Calculated properties

Formula & Symmetry & Case & Method & Energy given off on taking up solid Sr [eV per Sr atom] & Weight gain in the first step of strontium uptake [%] & Energy given off on taking up solid Zn [eV per Zn atom] & Weight gain in the first step of zinc uptake [%] \\
\hline
Sr$_2$AuHg & Fm$\bar{3}$m & species: Cd Mg Pd Sr Zn & r2SCAN+rVV10 & 0.18 & 15.3 & 0.19 & 11.4 \\